{"compound": "PHF4", "space_group": "P212121", "method": "the Bethe-Salpeter equation for an X-ray absorption spectrum (on r²SCAN's bands)", "P K-edge XANES first-peak cross section (BSE) [Mb]": 0.57}